DFT results

MnCo2Pt8 in C2/m by DFT-r2SCAN → site-projected magnetic moment of Mn 4.06 μB, site-projected magnetic moment of Co 2.28 μB
Ti2AuAl in P4/mmm by DFT-r2SCAN → avg. Bader charge (Ti) 1.08 e, avg. Bader charge (Au) -2.48 e, avg. Bader charge (Al) 0.32 e
intermetallic Mg14TiCu in Amm2, no. 38 by DFT-r2SCAN → n(Ti 3d) per atom summed over filled states 3.3, centre of gravity of the occupied Ti 3d states with respect to the Fermi energy -0.86 eV, n(Cu 3d) per atom summed over filled states 9.8, centre of gravity of the occupied Cu 3d states with respect to the Fermi energy -2.78 eV
Mn3F8 in Cc by r2SCAN+U+rVV10 → volume per atom 13.1 Å^3/atom
Ac2HfN2Se2 in I4/mmm, no. 139 by DFT-r2SCAN → energy above hull (E_hull) 3 meV/atom, energy of cohesion 6.09 eV per atom, density ρ 9.05 g/cc, formation energy with SOC -2.076 eV per atom
sodium thallium cadmium fluoride (Na2TlCdF8) in Pmmm, no. 47 by DFT-HSE06 → calculated E_gap 0.00 eV
NiZr2Se6 in C2/m by r2SCAN+rVV10 → Zr quadrupolar coupling magnitude 15.9 MHz, highest ν_NQR(Zr) 4.63 MHz
intermetallic Ti2MnRh3 in Cmmm, no. 65 by DFT-r2SCAN → site-projected magnetic moment of Ti -0.08 μB, site-projected magnetic moment of Mn 3.95 μB
nickel aluminum arsenide (Ni7AlAs2) in I4/mmm, no. 139 by DFT-r2SCAN → n(As 4p) per atom summed over filled states 3.9, centre of gravity of the occupied As 4p states with respect to the Fermi energy -5.22 eV
cesium sodium americium chloride (Cs2NaAmCl6) in Fm-3m, no. 225 by r2SCAN+rVV10 → formation energy from the elements -2.38 eV per atom [experimental value: formation enthalpy = -2315.8 kJ/mol, or -2.4002 eV/atom (single crystal, 298.15 K)]
rubidium scandium plutonium sulfide (Rb4ScPu3S8) in R-3m, no. 166 by r2SCAN+rVV10 → conduction-band effective mass parallel to the ab plane 6.3 m0
intermetallic IrIn6Bi2 in Amm2, no. 38 by r2SCAN+rVV10 → formation energy from the elements -0.09 eV per atom
intermetallic TiTaPdPt in P4mm, no. 99 by DFT-r2SCAN → σ_abs/V for a small spherical nanoparticle in water at λ = 400–700 nm 12 μm²/μm³, σ_abs/V for a small spherical nanoparticle in water at λ = 700–1350 nm 4.4 μm²/μm³
Na3Ca2NpS6 in C2/m by DFT-r2SCAN → site-projected magnetic moment of Np 2.38 μB
intermetallic Y4RuAu3 in P4/mmm, no. 123 by DFT-r2SCAN → wavelength of the reflectance dip 440 nm, reflectance at the dip minimum 31 %
LiAlVF6 in P-31c by r2SCAN+U shifted to the HSE06 gap → n(0) 1.45, ε_∞ 2.09, refractive index at 589 nm 1.45, optical anisotropy Δn in the long-wavelength limit 0.018, Δn at 589 nm 0.018, Abbe value 98
lithium nickel oxide (Li2NiO2) in P-3m1, no. 164 by DFT-HSE06 → calculated E_gap 5.18 eV
Na2ThGeS4 in P2/m, no. 10 by DFT-r2SCAN → energy above hull (E_hull) 94 meV/atom, energy of cohesion 4.42 eV per atom, density ρ 4.26 g/cc, formation energy with SOC -1.442 eV per atom
intermetallic Sc2Pt3Sn in P-3m1, no. 164 by DFT-r2SCAN → D(E_F) with spin-orbit interaction 0.47 per eV per atom
cesium rubidium magnesium chloride (Cs2RbMgCl5) in Immm, no. 71 by r2SCAN+rVV10 → energy separation ΔE to the next valence band 0.02 eV
Ni4Rh3 in C2/m by DFT-r2SCAN → shear modulus G 106 GPa, modulus of elasticity 276 GPa, Poisson ratio (ν) 0.30, density ρ 10.6 g/cc, bulk modulus B 228 GPa, A^U 0.71
Sc3Cu2 in P4/mbm by DFT-r2SCAN → R(450 nm) 33 %, R(550 nm) 52 %, R(633 nm) 62 %, R(650 nm) 63 %
silver chromium tantalum sulfide (Ag2Cr3TaS8) in R-3m, no. 166 by DFT-r2SCAN → K/μ 3.04, compressional wave velocity 4.99 km/s, sound velocity v_T (shear mode) 2.38 km/s, mean acoustic wave velocity 2.68 km/s, Debye temperature 298 K, minimum phonon thermal conductivity 0.75 W m⁻¹ K⁻¹
tin technetium fluoride (SnTc2F8) in C2/m, no. 12 by r2SCAN+rVV10 → energy above hull (E_hull) 6 meV/atom, energy of cohesion 4.48 eV per atom, density ρ 4.91 g/cc, formation energy with SOC -2.310 eV per atom